Calculated properties

When FeSc3O6 [R-3, no. 148] is calculated with PBEsol+SOC (remark: not the ground state; doubtful), the calculated band gap is 0.0 eV.
When C6H8N2O2Se [P2_1/c, no. 14] is calculated with rVV10, the calculated band gap is 2.5 eV.
We ran B3LYP on SrGe2I6 [C2/m, no. 12] (+1% biaxial strain in the (001) plane) and found that its calculated band gap is 3.3 eV.
We ran HSEsol on Ti8Si2C3N [Cm] (+1.5% shear strain between [001] and [010]) and found that its calculated band gap is 0.0 eV.
We ran HSEsol on Fe5Co2Ni [R3m] and found that its calculated band gap is 0.0 eV.
When Bi2CdMgNaCs [Pmm2, no. 25] is calculated with LDA, the calculated band gap is 0.0 eV.
We ran r2SCAN+SOC on Ti2WV3C6 [P-3m1, no. 164] (on the lattice of Ta3WTi2C6) and found that its calculated band gap is 0.0 eV.
When C38H40Cl6N6O2S2 [P-1] (at 0.5 GPa) is calculated with mBEEF, the calculated band gap is 0.7 eV.
We ran GGA-PBEsol on PtRh5Cr2 [I4/mmm, no. 139] and found that its calculated band gap is 0.0 eV.
We ran PBEsol+D3 on Sr2Au2PAs [P-6m2] (-1.2% uniaxial strain along [11-20]) and found that its calculated band gap is 0.0 eV.
When Sn3S3Se2Te [P3m1, no. 156] (+0.8% biaxial strain in the (0001) plane) is calculated with rev-vdW-DF2, the calculated band gap is 0.0 eV.
We ran LDA on Al2GaScO6 [P-3m1, no. 164] (+3% uniaxial strain along [0001]) and found that its calculated band gap is 3.4 eV.
We ran DSH on BeHg3S4 [P-43m] (at 1 GPa) and found that its calculated band gap is 1.4 eV.
We ran rVV10+SOC on rutile nickel(IV) oxide and found that its calculated band gap is 0.0 eV.
When Ru7V [Fm-3m, no. 225] is calculated with HISS, the calculated band gap is 0.0 eV.
When Ti3Ca4O10 [I4/mmm, no. 139] is calculated with mBEEF, the calculated band gap is 2.4 eV.